First-principles data

formula & space group & case & functional & remark & highest zone-center phonon frequency [cm-1] \\
\hline
irarsite (IrAsS) & P213 & - & DFT-PBEsol & without LO-TO splitting & 390 \\
IrPdGe2 & Pmc21, #26 & - & DFT-PBEsol & without LO-TO splitting & 263 \\
β-Al2TiO5 & Cmcm & -0.75% biaxial strain in the (100) plane & DFT-PBEsol & without LO-TO splitting & 884 \\
CrB-type PtHf & - & - & DFT-PBEsol & without LO-TO splitting & 159 \\
Al3NiTa2 & P63/mmc, #194 & - & EAM (force field) & doubtful: it relaxed to a cell whose proportions differ from the given one's by over 8%; without LO-TO splitting & 448 \\
In4P3Sb & R3m & on the lattice of In4As3Sb & PET-MAD-S 1.6 (machine-learned potential) & without LO-TO splitting & 307 \\
ZrSn2S3Se3 & P3m1 & -1% biaxial strain in the (0001) plane & HSE06+D3(BJ) & without LO-TO splitting & 356 \\
Nb3Au2 & I4/mmm & - & DFT (r2SCAN) & without LO-TO splitting & 247 \\
Sn4GaZnMn6 & P6/mmm, #191 & - & DFT-PBEsol & without LO-TO splitting & 290 \\
Pd7Ir & Fm-3m, #225 & - & DFT-PBEsol & without LO-TO splitting & 242 \\
PtSnTiS6 & R3, #146 & (0001) in-plane biaxial strain of +2.4% & HSE06+D3(BJ) & without LO-TO splitting & 334 \\
Cd4SSe3 & Pm, #6 & (001) in-plane biaxial strain of +1.6% & hybrid DFT (HSE06) & without LO-TO splitting & 254 \\
MgSe2 & Pnnm, #58 & - & PET-OMAD-S (machine-learned potential) & without LO-TO splitting & 272 \\
c-Zr3N4 & I-43d & +2% biaxial strain in the (001) plane, other dimensions held & PET-OMat-S (machine-learned potential) & without LO-TO splitting & 626 \\
BiCaS2Br & C2/m, #12 & - & DFT (r2SCAN) & without LO-TO splitting & 301 \\
Cd6SSe4Te & P3m1, #156 & - & PET-MAD-S 1.6 (machine-learned potential) & without LO-TO splitting & 277 \\
Te3SeO8 & C2, #5 & at p = 2 GPa & PET-MAD-S 1.6 (machine-learned potential) & without LO-TO splitting & 812 \\
Cd2Cs2SSe2 & C2/m, #12 & (100) in-plane biaxial strain of -1% & hybrid DFT (HSE06) & without LO-TO splitting & 328 \\
PtBa2O4 & Pbam, #55 & - & DFT (r2SCAN) & without LO-TO splitting & 567 \\
SnPt2Ba2SbGe4 & Amm2, #38 & - & PET-OMat-S (machine-learned potential) & without LO-TO splitting & 211 \\
Hf4NbVC6 & C2/m & - & DFT (r2SCAN) & without LO-TO splitting & 722 \\
thortveitite-type Sc2Si2O7 & - & (100) in-plane biaxial strain of -1.5% & r2SCAN+D3(BJ)-ATM & without LO-TO splitting & 1165 \\
IrKTe2 & P-3m1, #164 & - & hybrid DFT (HSE06) & without LO-TO splitting & 190 \\
MoMgO4 & Cmcm, #63 & - & DFT (r2SCAN) & without LO-TO splitting & 971 \\
RhNiScSi2 & I-4m2, #119 & - & DFT-PBEsol & without LO-TO splitting & 512 \\
V3TaC2N2 & P3m1, #156 & - & PET-OMAD-S (machine-learned potential) & without LO-TO splitting & 821 \\
LuNaPo2 & R-3m, #166 & - & DFT-PBEsol & without LO-TO splitting & 148 \\
ZnCoMn2 & P4mm, #99 & (100) in-plane biaxial strain of -0.75% & PET-OMat-S (machine-learned potential) & without LO-TO splitting & 243 \\
Sn2CdPbSe4 & P2/m, #10 & (001) in-plane biaxial strain of -0.8% & BEEF-vdW & without LO-TO splitting & 147 \\
LaCsS2 & R3m, #160 & - & DFT-PBEsol & without LO-TO splitting & 239 \\
Al2Ga3InN6 & Cm, #8 & - & DFT (r2SCAN) & without LO-TO splitting & 763 \\
NiRhMg4 & I422, #97 & - & DFT-PBEsol & without LO-TO splitting & 311 \\